When CaHfN2 (space group I41/amd) is calculated with PET-OMAD-S (machine-learned potential), the lowest zone-centre optic mode frequency (negative when imaginary) is -169.5 cm^-1.